DFT results

According to r²SCAN+U, Rh2GaFeCu2O7 [R3m, #160] (remark: the magnetic order is undecided) has a maximum atomic magnetic moment μ_max of 3.62 μ_B and a J_s of 0.00 T.

According to r2SCAN meta-GGA, Mn3MoSm2Ge4 [P-4m2, #115] (remark: 4f moments left out) has a maximum atomic magnetic moment μ_max of 3.66 μ_B, a J_s of 0.12 T, a spin polarization ratio at the Fermi energy (absolute value) of 20 % and an energy of the lowest non-ferromagnetic order relative to the ferromagnetic state of -89 meV per magnetic atom.

According to r2SCAN meta-GGA, Ge2IrO6 [P42/mnm, #136] (remark: the magnetic order is undecided) has a maximum atomic magnetic moment μ_max of 0.46 μ_B, a J_s of 0.00 T and an energy of the lowest non-ferromagnetic order relative to the ferromagnetic state of -1 meV per magnetic atom.

According to r2SCAN meta-GGA, IrY2O5 [P-1, #2] (remark: the magnetic order is undecided) has a maximum atomic magnetic moment μ_max of 0.50 μ_B, a J_s of 0.00 T and an energy of the lowest non-ferromagnetic order relative to the ferromagnetic state of 0.0 meV per magnetic atom.